{"formula": "Ge₂C₃", "sg": "C2/m", "xc": "MS0", "hole effective mass (harmonic mean over directions) [mₑ]": 0.269, "median of the optical transition energies [eV]": 6.040}